First-principles data

Ti<sub>3</sub>Ir<sub>4</sub>In (space group P4/mmm), germanium substituting for indium (Ge<sub>In</sub>), 1-in-4 replacement; r²SCAN; substitutional energy -0.1 eV
AgGa<sub>6</sub> (space group P4/mmm), neutral vacant gallium site (Va<sub>Ga</sub>) (12-fold site), simulation box of 28 atoms; EV93; DOS within ~0.4 eV of E<sub>F</sub> 0.374 states/eV per atom
(110) MnAu<sub>2</sub>Ga surface (space group Fm-3m), d<sub>slab</sub> = 4.5 Å; HSE06; work function φ 4.5 eV
Y<sub>3</sub>AlSe<sub>2</sub>, (001) thin film, around 13 Å in thickness, indices relative to the ordered structure's axes; HSE06 (remark: doubtful); work function φ 2.6 eV
SrZrPI (space group R3m); HSE06; DOS within ~0.2 eV of E<sub>F</sub> 0.255 states/eV per atom; average Fermi velocity 1.824 10⁵ m/s
Cr3TeSe8 (space group P-3m1); HSE06; highest spin magnetic moment among all atomic sites 3.076 μB
HfZr2MoC4 (space group C2/m), (010) surface, 4.8 Å film; HSE12; calculated band gap 0.0 eV
AgInTiS3, (010) film, about 8 Å thick (on the ordered crystal's own axes), with Li for the outermost In; r²SCAN; electron affinity 4.3 eV
Rh2AsBi (space group P21/c), (100) surface, 7.6 Å film; MVS; work function φ 4.4 eV
(100) Sc<sub>2</sub>Cu<sub>2</sub>Zn surface (space group P4/mbm), d<sub>slab</sub> = 3.5 Å; mBEEF (remark: doubtful: it includes the strain energy of another functional's geometry); surface formation energy 1.4 J/m^2
PdAg2GaF6 (space group P-1); HSE06 (remark: doubtful: it includes the strain energy of another functional's geometry); ΔE<sub>f</sub> -1.6 eV atom⁻¹
Mg5RhAg (space group P4/mmm), neutral Rh vacancy, 28-atom cell, from the pure elements; MACE-MPA-0 (machine-learned potential); defect formation enthalpy ΔH<sub>f</sub> 1.7 eV
CsNaLi4Bi2 (space group P3m1); PBEsol; second-order elastic constant C<sub>11</sub> 46.85 GPa; second-order elastic constant C<sub>12</sub> 9.61 GPa; second-order elastic constant C<sub>13</sub> 2.91 GPa; second-order elastic constant C<sub>33</sub> 23.63 GPa; second-order elastic constant C<sub>44</sub> 0.16 GPa; ω<sub>max</sub>(Γ) of the simulation cell 356.6 cm^-1
Mn<sub>2</sub>Pd<sub>3</sub>Au<sub>6</sub> (space group C2/m); PET-OMat-S (machine-learned potential); bulk elastic modulus 132 GPa
(100) NdSeF surface (space group P4/nmm), d<sub>slab</sub> = 4.0 Å; HSE06; calculated band gap 2.8 eV
PdAuSn (space group I4mm), (110) surface, 7.5 Å film; HSE12s (remark: doubtful: it includes the strain energy of another functional's geometry); surface formation energy 0.6 J/m^2